{"compound": "Pt3Cu2O8", "space_group": "#2", "method": "r2SCAN meta-GGA", "magnitude of the spin contribution to the copper magnetic moment in the presence of SOC [μB]": 0.54}
{"compound": "Pu3K2Cl8", "space_group": "#12", "method": "r2SCAN+rVV10", "magnitude of the spin contribution to the plutonium magnetic moment in the presence of SOC [μB]": 5.03, "total spin magnetic moment with spin-orbit coupling [μB per formula unit]": 17.59}